DFT results

Crystal; Symmetry; Functional; Result
Hf4 Ni2 P1 Sb1; Pm, no. 6; r2SCAN meta-GGA; "n(Hf 5d) per atom summed over filled states 3.2; DOS-weighted average of E − EF over occupied Hf 5d states -2.34 eV; n(Ni 3d) per atom summed over filled states 8.8; DOS-weighted average of E − EF over occupied Ni 3d states -2.44 eV; n(Sb 5s) per atom summed over filled states 1.4; DOS-weighted average of E − EF over occupied Sb 5s states -10.67 eV"
Y2Sc2Sn2C; I4/mmm; r2SCAN meta-GGA; "n(Sn 5p) per atom summed over filled states 3.4; DOS-weighted average of E − EF over occupied Sn 5p states -2.15 eV; n(C 2p) per atom summed over filled states 3.4; DOS-weighted average of E − EF over occupied C 2p states -2.67 eV"
Ni1 O9 P2 V1 Zn1; Pnma, no. 62; r2SCAN+U; "n(Zn 3d) per atom summed over filled states 10; mean energy of the filled zinc 3d states measured from the valence band edge -5.83 eV; n(Ni 3d) per atom summed over filled states 8.2; mean energy of the filled nickel 3d states measured from the valence band edge -3.23 eV; n(V 3d) per atom summed over filled states 2.9; mean energy of the filled vanadium 3d states measured from the valence band edge -3.48 eV"
Ni1 Pt1 Rh1 Ti1; Pmmm, no. 47; r2SCAN meta-GGA; "n(Pt 5d) per atom summed over filled states 8.9; DOS-weighted average of E − EF over occupied Pt 5d states -4.13 eV"
Ba1 Co1 La2 O5; Immm, no. 71; r2SCAN+U; "n(Co 3d) per atom summed over filled states 7.2; mean energy of the filled cobalt 3d states measured from the valence band edge -2.83 eV; n(O 2p) per atom summed over filled states 4.9; mean energy of the filled oxygen 2p states measured from the valence band edge -2.35 eV"
Hf1 In3 Sc12; P4/mmm, no. 123; r2SCAN meta-GGA; "n(In 5p) per atom summed over filled states 2.9; DOS-weighted average of E − EF over occupied In 5p states -1.90 eV"
K6MnTe4; P63mc; r2SCAN+rVV10; "n(Te 5p) per atom summed over filled states 5.3; mean energy of the filled tellurium 5p states measured from the valence band edge -1.09 eV"
Nb5Ni; Cmmm; r2SCAN meta-GGA; "n(Nb 4d) per atom summed over filled states 4.3; DOS-weighted average of E − EF over occupied Nb 4d states -2.01 eV; n(Ni 3d) per atom summed over filled states 8.7; DOS-weighted average of E − EF over occupied Ni 3d states -2.21 eV"
TlAg2CaF8; P2/m; r2SCAN meta-GGA; "n(Tl 6s) per atom summed over filled states 0.7; DOS-weighted average of E − EF over occupied Tl 6s states -6.76 eV; n(Tl 6p) per atom summed over filled states 0.5; DOS-weighted average of E − EF over occupied Tl 6p states -4.77 eV; n(Ag 4d) per atom summed over filled states 9.6; DOS-weighted average of E − EF over occupied Ag 4d states -1.70 eV"
Pa2 S6 Sn1; C2/c, no. 15; r2SCAN+rVV10; "n(Pa 6d) per atom summed over filled states 2.7; n(Pa 5f) per atom summed over filled states 1.6; mean energy of the filled protactinium 5f states measured from the valence band edge -1.41 eV; n(Sn 5s) per atom summed over filled states 1.9; mean energy of the filled tin 5s states measured from the valence band edge -4.84 eV; n(Sn 5p) per atom summed over filled states 1.5"
Pd2 S3 Tl1; R-3m, no. 166; r2SCAN meta-GGA; "n(Tl 6s) per atom summed over filled states 1.9; mean energy of the filled thallium 6s states measured from the valence band edge -4.57 eV; n(Tl 6p) per atom summed over filled states 0.9; n(Pd 4d) per atom summed over filled states 8.8; mean energy of the filled palladium 4d states measured from the valence band edge -2.94 eV; n(S 3p) per atom summed over filled states 4.5"
Ag1 Ga3 Mg4; Pmma, no. 51; r2SCAN meta-GGA; "n(Ag 4d) per atom summed over filled states 9.8; DOS-weighted average of E − EF over occupied Ag 4d states -5.51 eV; n(Ga 4s) per atom summed over filled states 1.6; DOS-weighted average of E − EF over occupied Ga 4s states -6.10 eV; n(Ga 4p) per atom summed over filled states 3.0; DOS-weighted average of E − EF over occupied Ga 4p states -2.98 eV"
CaIn5Bi2; Pbam; r2SCAN+rVV10; "n(In 5s) per atom summed over filled states 1.4; DOS-weighted average of E − EF over occupied In 5s states -4.69 eV; n(In 5p) per atom summed over filled states 1.8; n(Bi 6s) per atom summed over filled states 1.8; DOS-weighted average of E − EF over occupied Bi 6s states -10.76 eV; n(Bi 6p) per atom summed over filled states 3.3"
Hf3 In1 Zr2; Cmmm, no. 65; r2SCAN meta-GGA; "n(Hf 5d) per atom summed over filled states 3.0; DOS-weighted average of E − EF over occupied Hf 5d states -1.49 eV; n(Zr 4d) per atom summed over filled states 3.1; DOS-weighted average of E − EF over occupied Zr 4d states -1.49 eV; n(In 5s) per atom summed over filled states 1.1; DOS-weighted average of E − EF over occupied In 5s states -6.35 eV"
Ag3 Mg4; R-3, no. 148; r2SCAN meta-GGA; "n(Ag 4d) per atom summed over filled states 9.9; DOS-weighted average of E − EF over occupied Ag 4d states -5.38 eV"
Mg1 Sr2 Zn5; Cmcm, no. 63; r2SCAN meta-GGA; "n(Zn 3d) per atom summed over filled states 10; DOS-weighted average of E − EF over occupied Zn 3d states -7.30 eV"
Ta3VW6; P21/m; r2SCAN meta-GGA; "n(Ta 5d) per atom summed over filled states 4.0; DOS-weighted average of E − EF over occupied Ta 5d states -2.27 eV; n(V 3d) per atom summed over filled states 3.9; DOS-weighted average of E − EF over occupied V 3d states -1.51 eV; n(W 5d) per atom summed over filled states 5.0; DOS-weighted average of E − EF over occupied W 5d states -2.29 eV"
Cs3 Pa1 Se8; I-42m, no. 121; r2SCAN+rVV10; "n(Cs 5p) per atom summed over filled states 6.0; mean energy of the filled cesium 5p states measured from the valence band edge -8.25 eV; n(Pa 6d) per atom summed over filled states 2.8; n(Pa 5f) per atom summed over filled states 1.7; mean energy of the filled protactinium 5f states measured from the valence band edge -1.38 eV; n(Se 4p) per atom summed over filled states 4.4"
Ba12 In1 Zn5; Immm, no. 71; r2SCAN meta-GGA; "n(Ba 5p) per atom summed over filled states 6.0; DOS-weighted average of E − EF over occupied Ba 5p states -14.48 eV; n(Zn 3d) per atom summed over filled states 10; DOS-weighted average of E − EF over occupied Zn 3d states -7.23 eV; n(In 5s) per atom summed over filled states 1.8; DOS-weighted average of E − EF over occupied In 5s states -4.83 eV"
Ga2 Mg2 Se5; P-3m1, no. 164; r2SCAN+rVV10; "n(Ga 4s) per atom summed over filled states 1.0; mean energy of the filled gallium 4s states measured from the valence band edge -7.55 eV; n(Ga 4p) per atom summed over filled states 1.7; n(Se 4p) per atom summed over filled states 4.8; mean energy of the filled selenium 4p states measured from the valence band edge -2.52 eV"
Ag4 Cu2 Sr3; C2/m, no. 12; r2SCAN meta-GGA; "n(Cu 3d) per atom summed over filled states 9.9; DOS-weighted average of E − EF over occupied Cu 3d states -2.61 eV; n(Ag 4d) per atom summed over filled states 9.9; DOS-weighted average of E − EF over occupied Ag 4d states -5.11 eV"
K3 Np1 S6 Sc2; C2/m, no. 12; r2SCAN meta-GGA; "n(S 3p) per atom summed over filled states 4.9; mean energy of the filled sulfur 3p states measured from the valence band edge -3.14 eV"
Ag2 As1 Ni2 O6; C2/m, no. 12; r2SCAN+U; "n(Ag 4d) per atom summed over filled states 9.7; DOS-weighted average of E − EF over occupied Ag 4d states -2.98 eV; n(Ni 3d) per atom summed over filled states 8.2; DOS-weighted average of E − EF over occupied Ni 3d states -2.99 eV; n(As 4s) per atom summed over filled states 0.7; DOS-weighted average of E − EF over occupied As 4s states -9.93 eV"
B2 F8 In1 Mn1; P-3m1, no. 164; r2SCAN+U; "n(Mn 3d) per atom summed over filled states 5.2; mean energy of the filled manganese 3d states measured from the valence band edge -5.16 eV; n(In 5s) per atom summed over filled states 1.9; mean energy of the filled indium 5s states measured from the valence band edge -4.99 eV; n(In 5p) per atom summed over filled states 0.8; mean energy of the filled indium 5p states measured from the valence band edge -2.27 eV"
C4H4O4; Pc, no. 7; r2SCAN+rVV10; "n(C 2p) per atom summed over filled states 2.4; mean energy of the filled carbon 2p states measured from the valence band edge -4.78 eV; n(H 1s) per atom summed over filled states 0.5; mean energy of the filled hydrogen 1s states measured from the valence band edge -6.02 eV; n(O 2p) per atom summed over filled states 4.7; mean energy of the filled oxygen 2p states measured from the valence band edge -3.27 eV"
Tl2Zn(SeO4)2·6H2O; P21/c, no. 14; r2SCAN meta-GGA; "n(H 1s) per atom summed over filled states 0.4; mean energy of the filled hydrogen 1s states measured from the valence band edge -6.96 eV; n(Se 4p) per atom summed over filled states 1.4; mean energy of the filled selenium 4p states measured from the valence band edge -5.30 eV; n(O 2p) per atom summed over filled states 5.0; mean energy of the filled oxygen 2p states measured from the valence band edge -2.99 eV"
Mg1 Ni1 Si3; Cmmm, no. 65; r2SCAN meta-GGA; "n(Ni 3d) per atom summed over filled states 8.9; DOS-weighted average of E − EF over occupied Ni 3d states -3.13 eV; n(Si 3p) per atom summed over filled states 3.1; DOS-weighted average of E − EF over occupied Si 3p states -4.26 eV"
octalithium plumbate (Li8PbO6); R-3, no. 148; r2SCAN meta-GGA; "n(Pb 6s) per atom summed over filled states 0.9; mean energy of the filled lead 6s states measured from the valence band edge -6.37 eV; n(Pb 6p) per atom summed over filled states 1.0; mean energy of the filled lead 6p states measured from the valence band edge -2.87 eV; n(O 2p) per atom summed over filled states 5.3; mean energy of the filled oxygen 2p states measured from the valence band edge -1.21 eV"
Nb3 Se2 Te4; P3m1, no. 156; r2SCAN+rVV10; "n(Nb 4d) per atom summed over filled states 4.2; DOS-weighted average of E − EF over occupied Nb 4d states -2.47 eV; n(Te 5s) per atom summed over filled states 1.8; DOS-weighted average of E − EF over occupied Te 5s states -11.04 eV; n(Te 5p) per atom summed over filled states 4.1; DOS-weighted average of E − EF over occupied Te 5p states -2.67 eV"
C9H6INO; P21/c; r2SCAN+rVV10; "n(N 2p) per atom summed over filled states 2.3; mean energy of the filled nitrogen 2p states measured from the valence band edge -7.03 eV; n(I 5p) per atom summed over filled states 4.8; mean energy of the filled iodine 5p states measured from the valence band edge -1.75 eV"
Sc2RhGe3; Cm; r2SCAN meta-GGA; "n(Ge 4p) per atom summed over filled states 2.9; DOS-weighted average of E − EF over occupied Ge 4p states -3.66 eV"
Ag1 Zr3; Pm-3n, no. 223; r2SCAN meta-GGA; "n(Zr 4d) per atom summed over filled states 3.1; DOS-weighted average of E − EF over occupied Zr 4d states -1.16 eV; n(Ag 4d) per atom summed over filled states 9.6; DOS-weighted average of E − EF over occupied Ag 4d states -5.12 eV"